HSE06 predicts that the (100) surface of FrLiHgSe2 in I-4m2 (8.8 Å film) has an electron affinity of 3.19 eV.

r2SCAN predicts that a sheet of In2TeS (remark: doubtful) has an electron affinity of 4.66 eV.

LDA predicts that a (11-20)-oriented surface of GaAl3AsSb3 in No. 156 (10.7 Å thick layer) has an electron affinity of 4.19 eV.

vdW-DF2 gives a (0 0 1)-oriented surface of MgMnF4 in No. 15 (3.6 Å thick layer) an electron affinity of 3.81 eV.

HSE06 gives a (1 1 0)-oriented surface of In2GaAlS6 in No. 15 (8.3 Å thick layer) an electron affinity of 4.06 eV.

HSEsol gives a sheet of Hf4TiSSe9 in Cm (2 layers) an electron affinity of 5.17 eV.

PBEsol+D3(BJ) gives the (100) surface of CsAgBr2 in P4/nmm (10.4 Å film) an electron affinity of 3.34 eV.

HSE06 gives the (010) surface of YBiO4 in C2/c (16.6 Å film) an electron affinity of 5.72 eV.